GLLB-SC predicts that ZnSnO2 [P4mm] (at 4 GPa) has a calculated smallest direct gap of 2.426 eV.